Simulation summary

## amorphous InGaZnO4 of low density (5.24 g/cm³), H atom (of a hydroxyl; nearest O at 0.967 and 2.83 Å; its O has Zn at 2.15 Å (which has 5 O), In at 2.21 Å (6 O), In at 2.31 Å (5 O)) at interstitial H (charge -1; as a hydroxyl; nearest metals Zn at 2.6 Å, In at 2.7 Å, In at 2.7 Å, Ga at 3.0 Å and Ga at 3.3 Å)
r2SCAN results
remark: such values missed their lab check, which had only other elements; a learned potential made the glass; metals trap two of the electrons, and in HSE06 such forms are almost never as stable as charge +1; includes a lasting rearrangement of the glass
²H quadrupolar coupling constant (C_Q): 0.303 MHz
electric-field-gradient (EFG) asymmetry η: 0.02